Computed values

Pd₆La₂P (No. 166)
functional: r2SCAN
P 3p orbital occupancy per atom: 3.6
occupied P 3p band centre relative to EF: -4.61 eV

AlRu₅Ta₂B₂ (No. 127)
functional: r2SCAN
Ta 5d orbital occupancy per atom: 3.7
occupied Ta 5d band centre relative to EF: -2.98 eV
Ru 4d orbital occupancy per atom: 7.3
occupied Ru 4d band centre relative to EF: -2.92 eV
Al 3p orbital occupancy per atom: 2.2
occupied Al 3p band centre relative to EF: -3.45 eV

lead metavanadate (No. 12)
functional: r2SCAN+rVV10
Pb 6s orbital occupancy per atom: 1.8
normalized first moment of the occupied Pb 6s projected density of states about the VBM: -4.94 eV
Pb 6p orbital occupancy per atom: 0.8
normalized first moment of the occupied Pb 6p projected density of states about the VBM: -3.58 eV
V 3d orbital occupancy per atom: 2.9
normalized first moment of the occupied V 3d projected density of states about the VBM: -3.59 eV

Ti₂Ba₃O₇ (No. 42)
functional: r2SCAN
Ba 5p orbital occupancy per atom: 5.9
normalized first moment of the occupied Ba 5p projected density of states about the VBM: -10.39 eV
Ti 3d orbital occupancy per atom: 2.0
normalized first moment of the occupied Ti 3d projected density of states about the VBM: -2.72 eV
O 2p orbital occupancy per atom: 5.1
normalized first moment of the occupied O 2p projected density of states about the VBM: -1.76 eV